Ta₄Al₅ in I4/mmm, tetragonal, neutral aluminum-site vacancy (next to 8 Al and 4 Ta), 27-site supercell | DFT (PBEsol) | density of electronic states g(E) within roughly 0.4 eV on either side of the Fermi level 0.430 states/eV per atom
ScInN2 in Pmc21, (010) surface, 6.1 Å film | HSE06+BSE | binding energy E_b of the lowest-energy direct exciton 0.925 eV | E_opt (first bright exciton) 1.993 eV
Ag3Cu2 in P4mm | DFT (PBEsol) | formation enthalpy 0.06 eV/atom
LaBiO₃ (010) in P2₁/c, monoclinic, 6.3 Å slab | DFT (r2SCAN) | ionisation energy 5.07 eV
YCu₆O₈ in Fm-3m, cubic | hybrid DFT (HSE06) | density of electronic states g(E) within roughly 0.4 eV on either side of the Fermi level 0.330 states/eV per atom
Zr₂Rh₂In (100) in P4/mbm, tetragonal, 7.5 Å slab | DFT (r2SCAN) | mean nearest-neighbor separation 2.716 angstrom | film thickness (nucleus to nucleus) 5.822 angstrom | shortest interatomic distance d_min 2.639 angstrom
Ca2MnSnSe4 in P2/m, neutral Se vacancy (next to 3 Ca, 2 Mn and 1 Sn), 32-atom cell | r²SCAN+rVV10 | net spin magnetic moment per cell 20 μ_B | maximum site-projected spin moment 4.619 μ_B
TaW2Mo2Si10 in I4/mmm | hybrid DFT (HSE06) | formation enthalpy -0.45 eV/atom
Zr₆RuBi₂ in P31m, trigonal | DFT (r2SCAN) | cell parameter a 7.986 angstrom | c-axis length 3.681 angstrom
Na₃GaI₄ (100) in I4/mmm, tetragonal, 9.6 Å slab | DFT (PBEsol) | ionisation energy 4.75 eV
CaCu2Al in P63/mmc, neutral Cu-on-Al antisite, 32-atom cell, from the pure elements | DFT (PBEsol) (remark: doubtful) | formation enthalpy 0.80 eV
Cr3Si-type trimolybdenum silicide | r²SCAN+rVV10+SOC | density of electronic states g(E) within roughly 0.4 eV on either side of the Fermi level 0.437 states/eV per atom
BaAg2Al in R-3m, (11-20) surface, 11.4 Å film | hybrid DFT (HSE06) | calculated electronic band gap 0.00 eV
TaNb₃Ni₄Pt₄ in Pmm2, orthorhombic | DFT (PBEsol) | density of electronic states g(E) within roughly 0.4 eV on either side of the Fermi level 0.674 states/eV per atom | excess enthalpy over a mechanical mixture of Pmmn NbNiPt and Pmmn TaNiPt 0.966 meV/atom
TiMo2Ga2 in P4/mbm | DFT-LDA | density of electronic states g(E) within roughly 0.2 eV on either side of the Fermi level 0.416 states/eV per atom
Pd₄BiAs₃ (100) in Imm2, orthorhombic, 9.7 Å slab | rev-vdW-DF2 | density of electronic states g(E) within roughly 0.2 eV on either side of the Fermi level 0.377 states/eV per atom
TiVInC (11-20) in P6₃mc, hexagonal, 4.6 Å slab | DFT (PBEsol) | work function φ 3.87 eV
Ru₄Ni₃ (001) in C2/m, monoclinic, 15.2 Å slab | DFT (PBEsol) | work function φ 4.80 eV
IrRh (010) in Pmmn, orthorhombic, 11.4 Å slab | r²SCAN+SOC | work function φ 5.36 eV
HfTiBi in Pnma | SOGGA11 | density of electronic states g(E) within roughly 0.4 eV on either side of the Fermi level 0.818 states/eV per atom
MgHf2Ni4Al in P-3m1 | HSEsol | density of electronic states g(E) within roughly 0.2 eV on either side of the Fermi level 0.458 states/eV per atom
MgCd3S2Se2 in Amm2, neutral S vacancy (next to 2 Cd and 2 Mg), 32-atom cell | hybrid DFT (HSE06) | mean radial displacement of the defect's first coordination shell (positive outward) -0.207 angstrom | displacement d_max of the most displaced host atom 0.636 angstrom
perovskite barium hafnium sulfide (001), 10.4 Å slab | PET-OMat-S (machine-learned potential) (remark: doubtful: the cells may differ in a second way, such as a distortion that only some of them made, so their differences needn't come from the stated change) | surface energy 0.51 J/m2
B20 RuGe, beryllium on the ruthenium site, 12.5% Be-doped | DFT (r2SCAN) | cell parameter a 4.832 angstrom | average nearest-neighbor distance at the 13-coordinate dopant site 2.738 angstrom | atomic volume change ΔΩ/Ω_0 -1.385 %